| Crystal | System | Functional | Sc-O Wiberg bond order (bond to the leaving group) | q_IAO(central Sc) [e] | Intrinsic atomic orbital (IAO) charge of the departing oxygen [e] |
|---|---|---|---|---|---|
| fourth transition state in the aqueous cleavage of the Sc-O bond of Sc(OH)2(H2O)-OSi(OH)3 (a cluster model of a silicate of Sc) by HF2⁻ | 3 further explicit waters, etchant at 1 mol/L, a path on which the metal first binds the new group; at this point: Sc-O breaks | ωB97M-V/SMD//B3LYP-D4 | 0.10 | 1.42 | -0.93 |